DFT results

| crystal | space group | case | functional | remark | formation energy [eV] |
|---|---|---|---|---|---|
| Au$_{5}$MgPd$_{2}$ | Pbam, no. 55 | neutral vacant Pd site, 32-atom cell, chemical potentials of the pure elements | r²SCAN | - | 1.18 |
| InNi$_{2}$Y | P6$_{3}$/mmc, no. 194 | neutral antisite Ni on the In sublattice, 32-atom cell, chemical potentials of the pure elements | N12 | doubtful: it includes the strain energy of another functional's geometry | 1.06 |
| AlAsGa$_{3}$Sb$_{3}$ | P1, no. 1 | neutral vacant Al site, 32-atom cell, chemical potentials of the pure elements | BEEF-vdW | doubtful: it includes the strain energy of another functional's geometry | 1.55 |
| MgS$_{7}$TeZn$_{7}$ | P1, no. 1 | neutral vacant Zn site (site 6 of 7), 32-atom cell, chemical potentials of the pure elements | r²SCAN | - | 4.06 |
| CMo$_{2}$Si$_{2}$Sr | P4/mmm, no. 123 | neutral native Mo interstitial, 24-atom cell, chemical potentials of the pure elements | r²SCAN | - | 4.53 |
| Cd$_{3}$SSe$_{3}$Zn | Amm2, no. 38 | neutral vacant Se site (next to 2 Cd and 2 Zn), 32-atom cell, chemical potentials of the pure elements | r²SCAN+D3(BJ)-ATM | - | 3.44 |
| Cu$_{10}$MgSr | Pmmm, no. 47 | neutral vacant Cu site (site 4 of 5), 24-atom cell, chemical potentials of the pure elements | PBEsol | - | 0.73 |
| C$_{4}$Nb$_{2}$TiW | R3m, no. 160 | neutral antisite Ti on the W sublattice, 32-atom cell, chemical potentials of the pure elements | r²SCAN | - | -2.79 |